Simulation summary

| Crystal | Symmetry | Case | Method | Remark | Result |
|---|---|---|---|---|---|
| amorphous SiO₂ with 4.1 OH/nm² | - | band of the symmetric C-H stretch of CH2 bonded to C and N (mixed with the symmetric C-H stretch of CH3 bonded to N; 2 modes per cell) at the reacting site before the step O-H* + O-Hf(NEtMe)3* → (O)2Hf(NEtMe)2* + HNEtMe (earlier: Hf(NEtMe)4 binds at O-H and loses NEtMe as HNEtMe), 1.5 nm² cell | DFT (PBEsol) | not checked against measurements; one small patch, and a learned potential made the glass; rough, from few k-points | I_IR per cell (in-plane, x + y) 140 km/mol |
| amorphous In-Zn oxide (In:Zn = 1:3) | - | O atom (neighbours Zn at 2.04 Å (which has 4 O), Zn at 2.04 Å (5 O), In at 2.14 Å (6 O), In at 2.16 Å (6 O)), defect-free, quenched sample 3, 1 eV broadening, energy scale calibrated to ZnO's measured peak | LAK with a full core hole on r2SCAN geometries | not checked against measurements; a learned potential made the glass | σ_abs at the only O K-edge peak 0.98 Mb |
| a-InGaZnO₄ obtained at a quenching rate of 270 K ps⁻¹ | - | Zn atom (bonded to 4 O; 2.38 Å from the defect) at interstitial H (charge +1; as a hydroxyl; nearest metals Ga at 2.4 Å, Zn at 2.4 Å, Zn at 2.6 Å, Zn at 2.9 Å and Zn at 3.2 Å) | LAK on r2SCAN geometries | such values missed their lab check; a learned potential made the glass | QCC C_Q for Zn-67 -20.6 MHz |
| vacuum-separated HfO₂ (101) slab containing 8 cation planes and constructed from the non-centrosymmetric orthorhombic structure (space group Pca2_1) | - | polar axis c, with 2 × (F⁻ added on the positive face and O replaced by F on the negative face) per 36 Å² cell | PBEsol on r2SCAN+rVV10 geometries | not checked against measurements; includes the effect of the field from its faces' net charge; it may have no barrier to the lower form; only metastable | slab excess energy over the bulk crystal and isolated HF and H₂O at 0 K, divided by the combined area of both faces 0.827 J m⁻²; excess energy over the bulk monoclinic (P21/c) polymorph and free HF and H₂O molecules at 0 K 294.7 meV per cation; formation energy per surface charge pair from the bare film and HF, with H₂O as byproduct (negative values are favorable) -2.597 eV |
| Ru | P6₃/mmc, No. 194 | in compression along [0001], other stresses relaxed | DFT (PBEsol) | - | compressive true stress σ_true at 12% compressive strain 72.9 GPa; compressive true stress σ_true at 14% compressive strain 75.8 GPa; compressive true stress σ_true at 15.1% compressive strain 77.7 GPa; compressive true stress σ_true at 16% compressive strain 76.4 GPa; compressive true stress σ_true at 16.2% compressive strain 74.8 GPa; compressive true stress σ_true at 16.5% compressive strain 72.8 GPa |
| the reaction C2* → 2 C* on W(110) | - | - | harmonic transition-state theory on r2SCAN+rVV10//rev-vdW-DF2 | the same calculation in rev-vdW-DF2 missed its lab check on barriers | lg(k_fwd/s⁻¹) at 200 °C -6.9; lg(k_fwd/s⁻¹) at 300 °C -3.3; lg(k_fwd/s⁻¹) at 400 °C -0.8; log10 of the reverse rate coefficient in s⁻¹ per surface site at 300 °C, for unit coverages of the reacting species -3.1 |
| amorphous Al₂O₃ with 7.2 OH/nm² | - | reaction O-H* + MoO2Cl2 → O-MoO2Cl* + HCl at a full inhibitor layer of chlorotrimethylsilane (bound by SiMe3Cl + H* → SiC3H9* + HCl; 2.7 per nm²), less one molecule per cell,, 1.11 nm² cell | r2SCAN+rVV10 | one patch of a glass that a learned potential made; the slab has a lower form | d_TS(H–Cl), reacting atoms 1.44 angstrom; d_TS(Mo–O), reacting atoms 1.93 angstrom; d_TS(O–H), reacting atoms 1.38 angstrom; d_TS(Mo–Cl), reacting atoms 2.85 angstrom |
| Cu | Fm-3m, No. 225 | substitutional Si-P pair (both on Cu sites), 108-site supercell, 4.40 Å apart, on lattice sites 4.37 Å apart, sharing 2 host neighbours | RPBE on rescaled r2SCAN geometries | the same calculation in r2SCAN missed its lab check on indium's pairs in Cu and Ag | E_bind (> 0 attractive, < 0 repulsive) 0.010 eV |
| 4H-SiC | - | phosphorus–vacancy defect pair (P_Si–V_C), 4H polytype, charge +2, spin 1/2, on the quasi-cubic site of C and the quasi-cubic site of Si, about C3v symmetry, nucleus: Si with 4 C at 1.87 to 1.93 Å, 3.05 Å from the atom with the most spin, mean of 3 alike | HSE06 hybrid DFT | the isotropic part lacks core polarization | A_iso(²⁹Si) -23.5 MHz; anisotropic ²⁹Si hyperfine constant b (A∥ = a + 2b) -3.77 MHz |
| initially bare rutile SnO2(110), after adsorbing 4.7 HCl per nm² | - | reaction HCl(g) → HCl(surface, split or whole), 1.29 nm² cell | RPBE//r2SCAN+rVV10 | not checked against measurements; sensitive to the slab's thickness | mean energy of reaction for building up this coverage from zero -1.17 eV; mean differential reaction energy over the coverage step from 3.1 per nm² to this coverage -0.73 eV |
| Si(100)-p(2×2) + 6.8 HCl/nm², adsorbed on the bare buckled-dimer surface | - | removal of one surface atom as SiCl3(g), 1.18 nm² cell | RPBE//r2SCAN+rVV10 | not checked against measurements; a rebuilt layer, which a real surface needn't reach; an upper bound | energy cost of removal at the easiest site found, with any ligands abstracted from the surface 2.22 eV |
| RhAl (CsCl type) fault set up as an APB on (1 1 0) with shift vector 1/2[1 -1 1] and ending at a shift close to [0.7 -0.7 0.5] | - | - | r2SCAN meta-GGA | it slid to another displacement vector as it relaxed | area-normalised excess volume 0.20 angstrom; minimum Al–Al separation 2.85 angstrom; shortest Al-Rh contact 2.52 angstrom; minimum Rh–Rh separation 2.93 angstrom |
| Ag substituting for Al at the (101)[010] symmetric tilt grain boundary in θ-CuAl2 | - | one solute atom per 0.92 nm² | RPBE | not checked against measurements; a lower structure of the clean boundary exists | lowest segregation energy, referenced to a substitutional site in bulk CuAl₂ (negative values favour segregation) -0.28 eV |
| adsorbed Cu6 cluster on otherwise adsorbate-free wurtzite ZnO(10-10) | - | lowest form found, unreacted with the surface | rev-vdW-DF2 | the same calculation in r2SCAN+rVV10 missed its lab check | average adatom–adatom binding energy per atom of the cluster, isolated-adatom reference (positive = attractive) 0.89 eV; detachment energy of one atom to an isolated adatom 1.22 eV; formation energy per atom with respect to bulk metal 0.92 eV; mean adsorption energy per atom relative to free atoms (positive = exothermic) 2.68 eV; splitting energy into 4-atom + 2-atom adsorbed clusters 1.10 eV; splitting energy into 3-atom + 3-atom adsorbed clusters 1.34 eV |
| reaction Co(tmeda)* → Co* + tmeda* on Co(0001) | - | tmeda: tetramethylethylenediamine | harmonic transition-state theory on r2SCAN+rVV10//rev-vdW-DF2 | the same calculation in rev-vdW-DF2 missed its lab check on barriers | lg(k_fwd/s⁻¹) at 200 °C -3.8; lg(k_fwd/s⁻¹) at 300 °C -0.9; lg(k_fwd/s⁻¹) at 400 °C 1.2; log10 of the reverse rate coefficient in s⁻¹ per surface site at 300 °C, for unit coverages of the reacting species 7.3 |
| Si–Bi pair (neutral atoms, isolated) | - | lowest electronic state found | scalar-relativistic r2SCAN | - | HOMO level at 1.2 Å separation -3.89 eV; HOMO level at 1.3 Å separation -4.19 eV; HOMO level at 1.4 Å separation -4.53 eV; HOMO level at 1.5 Å separation -4.89 eV; HOMO level at 1.6 Å separation -5.24 eV; HOMO level at 1.8 Å separation -5.83 eV |
| zinc-blende SiC (3C, F-43m) with 3.12% Bi substitution on the Si sublattice (1.5×10²¹ dopants/cm³) | - | periodic array of neutral dopants, at the undoped r2SCAN lattice, no spin-orbit coupling | TASK on r2SCAN geometries | not checked against measurements | ΔE_VBM (doped minus undoped, host cores aligned) -0.058 eV; valence-band-edge spectral weight after doping 96 %; proportion of the VBM wavefunction residing on Bi 1.7 %; shift of the conduction band minimum on doping, referenced to the host atomic cores -0.062 eV; spectral weight P_Km(k) of the conduction band edge state 97 %; atom-projected weight of Bi at the conduction band edge E_C 5.3 % |
| antipolar Pbca-HfO₂ with 6.25% of the host cations replaced by lutetium and 1.56% of the oxygen sites left vacant to compensate | - | stress-free, one quasi-random Hf30Lu2O63 cell | HSE06 on r2SCAN+rVV10 geometries | not checked against measurements | calculated energy gap (counting any defect levels) 5.05 eV |
| gaseous Zn(OAc)2 | - | name: bis(acetato)zinc | binary-encounter-Bethe (BEB) theory on Hartree-Fock orbitals with an ωB97M-V threshold | not checked against measurements | peak total electron-impact ionisation cross-section 16.4 Å²; electron energy at the peak of the ionisation cross section 94 eV |
| CoSi | P2₁3, No. 198 | cobalt interstitial (Coᵢ) | RPBE + defect scattering theory | not checked against measurements; only the initial slope, as a whole at.% may add far less; may not be converged with the cell's size; the functionals differ widely | residual resistivity per atomic percent in the dilute limit 276 μΩ cm per at.% |
| perovskite-type CaTiO₃ in which tin replaces 7 of the titanium atoms in 8 formula units | - | one quasi-random cell, stress-free, space group P-1 | DD-PBE0 on r2SCAN+rVV10 geometries | not checked against measurements | calculated energy gap 5.11 eV |
| gas-phase reaction Fe(C4H6)(CO)3 → Fe(CO)3 + butadiene | - | C4H6: butadiene | r2SCAN-D4//PBE0-D3(BJ) | not checked against measurements | ΔH_diss(298 K) of the bond 260.9 kJ mol⁻¹ |
| the reaction Mo(N(CH3)2)2* → Mo(N(CH3)2)* + N(CH3)2* on Mo(321) | - | - | harmonic transition-state theory on RPBE//rev-vdW-DF2 | - | lg(k_fwd/s⁻¹) at 200 °C 8.6; lg(k_fwd/s⁻¹) at 300 °C 9.3; lg(k_fwd/s⁻¹) at 400 °C 9.8; log10 of the reverse rate coefficient in s⁻¹ per surface site at 300 °C, for unit coverages of the reacting species 2.2 |
| amorphous indium gallium zinc oxide with an atomic ratio of In:Ga:Zn = 1:2:1 | - | O atom (neighbours Ga at 1.89 Å (which has 4 O), In at 2.14 Å (6 O), In at 2.18 Å (5 O), In at 2.47 Å (6 O)), defect-free, quenched sample 4, 1 eV broadening, energy scale calibrated to ZnO's measured peak | LAK with a full core hole on r2SCAN geometries | not checked against measurements; a learned potential made the glass | O K-edge absorption intensity at the top of peak 1 of 2 (as a cross section) 0.98 Mb; O K-edge XAS intensity at the top of peak 2 of 2 (as a cross section) 0.93 Mb |